Simulation summary

We ran DFT-HSE06 on a Cd₆SSe₄Te(100) slab (space group C2) (6.5 Å thick layer) and found that its surface energy γ is 0.33 J/m^2. When the (010) surface of Bi3AsS3 (space group P21/m) (4.1 Å film) is calculated with DFT-PBEsol, the surface energy γ is 0.28 J/m^2. We ran DFT-PBEsol on the (10-11) surface of Mg2Hf2Pt3 (space group R-3m) (11.7 Å film) and found that its surface energy γ is 1.86 J/m^2. When a MgSO₄(110) slab (space group I4₁/amd) (11.6 Å thick layer) is calculated with MACE-MPA-0+D3(BJ) (machine-learned potential), the surface energy γ is 0.74 J/m^2. We ran DFT (LDA) on an AgOF(010) slab (space group C2/m) (9.6 Å thick layer) (remark: doubtful: it includes the strain energy of another functional's geometry) and found that its surface energy γ is 0.23 J/m^2. When a CaScZnGa(110) slab (space group F4̄3m) (9.7 Å thick layer) is calculated with DFT (LDA) (remark: doubtful: it includes the strain energy of another functional's geometry), the surface energy γ is 1.27 J/m^2. When an Y₂Au₂Bi(100) slab (space group P4/mbm) (7.9 Å thick layer) is calculated with MS-PBEl (remark: doubtful: it includes the strain energy of another functional's geometry), the surface energy γ is 1.10 J/m^2. When the (101) surface of Ti4MoN4 (space group I4/m) (10.7 Å film) is calculated with DFT-PBEsol, the surface energy γ is 2.75 J/m^2.